{"compound": "Ta3PdAu2", "space_group": "P4/mmm", "method": "HSE06", "N(E) within ~0.2 eV of E_F [states/eV per atom]": 0.489}
{"compound": "W3Si2", "space_group": "P4/mbm", "method": "r2SCAN+SOC", "N(E) within ~0.2 eV of E_F [states/eV per atom]": 0.454}